Computed values

A hydrogen interstitial defect (Hᵢ) in ZrTaC₂ (R3̄m, no. 166) was studied in r2SCAN, where its binding energy of one added H atom equals -1.02 eV, its volume that one added H atom takes up equals 2.3 Å³ and its change of the cell's net moment with one H atom added equals 0.00 μB.
Within r2SCAN, interstitial H in YCo (P63/mmc) is found to have a binding energy of one added H atom of 1.00 eV, a volume that one added H atom takes up of -1.7 Å³ and a change of the cell's net moment with one H atom added of 0.60 μB.
Within BEEF-vdW, a hydrogen interstitial defect (Hᵢ) in ScMg₃ (I4̄3m, no. 217) (remark: in a cell of 16 atoms) is found to have a binding energy of one added H atom of 0.85 eV and a volume that one added H atom takes up of 1.6 Å³.
Within r2SCAN, a hydrogen interstitial defect (Hᵢ) in HfTi₂N₃ (C2/m, no. 12) is found to have a binding energy of one added H atom of -1.90 eV and a volume that one added H atom takes up of 3.0 Å³.
Interstitial H in Sc2Ti6C7 (C2/m) was studied in revTPSS (remark: in a cell of 30 atoms), where its binding energy of one added H atom equals 1.42 eV and its volume that one added H atom takes up equals -0.3 Å³.
Within r2SCAN, a hydrogen interstitial defect (Hᵢ) in Nb₃Mo₇ (C2/m, no. 12) is found to have a binding energy of one added H atom of -0.11 eV, a volume that one added H atom takes up of 3.1 Å³ and a change of the cell's net moment with one H atom added of 0.00 μB.
A hydrogen interstitial defect (Hᵢ) in CaMgCd₂Te₄ (I4̄, no. 82) was studied in r2SCAN, where its binding energy of one added H atom equals -1.73 eV, its volume that one added H atom takes up equals 1.9 Å³ and its change of the cell's net moment with one H atom added equals 1 μB.
A hydrogen interstitial defect (Hᵢ) in Y₃Ir₇Si₄ (C2/m, no. 12) was studied in r2SCAN, where its binding energy of one added H atom equals -0.03 eV, its volume that one added H atom takes up equals 2.1 Å³ and its change of the cell's net moment with one H atom added equals 0.00 μB.
A hydrogen interstitial defect (Hᵢ) in ReRuAlSi₂ (I4mm, no. 107) was studied in PBEsol, where its binding energy of one added H atom equals -0.71 eV, its volume that one added H atom takes up equals 4.4 Å³ and its change of the cell's net moment with one H atom added equals 0.00 μB.
Within r2SCAN, a hydrogen interstitial defect (Hᵢ) in MoGeSi (Pnma, no. 62) is found to have a binding energy of one added H atom of -0.93 eV, a volume that one added H atom takes up of 3.1 Å³ and a change of the cell's net moment with one H atom added of 0.00 μB.
A hydrogen interstitial defect (Hᵢ) in hexagonal chromium disilicide was studied in r2SCAN, where its binding energy of one added H atom equals -1.94 eV, its volume that one added H atom takes up equals 4.2 Å³ and its change of the cell's net moment with one H atom added equals 1 μB.
Interstitial H in Ta3Ru (P4/nmm) was studied in r2SCAN, where its binding energy of one added H atom equals 0.03 eV, its volume that one added H atom takes up equals 3.7 Å³ and its change of the cell's net moment with one H atom added equals 0.00 μB.
Within r2SCAN, a hydrogen interstitial defect (Hᵢ) in Ca₂GaSi₃ (Imm2, no. 44) (remark: in a cell of 12 atoms) is found to have a binding energy of one added H atom of -0.06 eV and a volume that one added H atom takes up of 3.0 Å³.
Within r2SCAN, interstitial H in PtCu2Be9 (P-4m2) is found to have a binding energy of one added H atom of -1.02 eV, a volume that one added H atom takes up of 3.4 Å³ and a change of the cell's net moment with one H atom added of 0.00 μB.
Within r2SCAN, a hydrogen interstitial defect (Hᵢ) in TaMo₇Ge₁₆ (I4/mmm, no. 139) is found to have a binding energy of one added H atom of -0.88 eV, a volume that one added H atom takes up of 3.5 Å³ and a change of the cell's net moment with one H atom added of 0.00 μB.
Within r2SCAN, interstitial H in WZnAl2 (I4/mmm) is found to have a binding energy of one added H atom of -0.76 eV, a volume that one added H atom takes up of 2.8 Å³ and a change of the cell's net moment with one H atom added of 0.00 μB.
Within r2SCAN, a hydrogen interstitial defect (Hᵢ) in HfNiB₂ (Cmcm, no. 63) is found to have a binding energy of one added H atom of -1.11 eV, a volume that one added H atom takes up of 2.6 Å³ and a change of the cell's net moment with one H atom added of 0.00 μB.
Within r2SCAN, a hydrogen interstitial defect (Hᵢ) in Sm₆Ni₁₆AlSi₆ (Fm3̄m, no. 225) (remark: 4f moments left out) is found to have a binding energy of one added H atom of 1.39 eV, a volume that one added H atom takes up of -0.2 Å³ and a change of the cell's net moment with one H atom added of -1.25 μB.
Within LDA, a hydrogen interstitial defect (Hᵢ) in TaSiAs (P4/nmm, no. 129) is found to have a binding energy of one added H atom of -1.04 eV, a volume that one added H atom takes up of 3.4 Å³ and a change of the cell's net moment with one H atom added of 0.00 μB.
A hydrogen interstitial defect (Hᵢ) in LaCo₉Ge₄ (I4/mcm, no. 140) was studied in r2SCAN, where its binding energy of one added H atom equals 0.36 eV, its volume that one added H atom takes up equals 2.6 Å³, its change of the cell's net moment with one H atom added equals 0.09 μB and its net moment lost on adding one H atom equals -0.09 μB.
Within r2SCAN+rVV10, a hydrogen interstitial defect (Hᵢ) in KBaCdPTe (Cmc2₁, no. 36) is found to have a binding energy of one added H atom of -0.65 eV, a volume that one added H atom takes up of 6.9 Å³ and a change of the cell's net moment with one H atom added of 1 μB.
Interstitial H in MgSc4In5Te10 (C2/m) was studied in r2SCAN+rVV10, where its binding energy of one added H atom equals -1.00 eV, its volume that one added H atom takes up equals 15.1 Å³ and its change of the cell's net moment with one H atom added equals 0.00 μB.
Within r2SCAN, a hydrogen interstitial defect (Hᵢ) in Ba₆Mg₂₀In₃ (R3̄m, no. 166) is found to have a binding energy of one added H atom of 0.88 eV, a volume that one added H atom takes up of -11.2 Å³ and a change of the cell's net moment with one H atom added of -1.06 μB.
A hydrogen interstitial defect (Hᵢ) in Sc₂PdSb₂ (R3m, no. 160) was studied in r2SCAN+rVV10, where its binding energy of one added H atom equals -0.68 eV, its volume that one added H atom takes up equals 0.5 Å³ and its change of the cell's net moment with one H atom added equals 0.00 μB.